Simulation summary

1. tetragonal TbRuAsO (space group P4/nmm, tetragonal): r²SCAN Tb 5d orbital occupancy per atom 1.4, occupied Tb 5d band centre relative to E_F -4.63 eV, Ru 4d orbital occupancy per atom 7.5, occupied Ru 4d band centre relative to E_F -2.44 eV, As 4s orbital occupancy per atom 1.6, occupied As 4s band centre relative to E_F -11.75 eV